HfVSe2Te2 in P-6m2, on the lattice of HfMoSe2Te2
functional: rVV10+SOC
magnetic moment: 0.18 μB/atom

cubic perovskite calcium ferrate(IV) in Pm-3m
functional: r2SCAN+SOC
magnetic moment: 0.73 μB/atom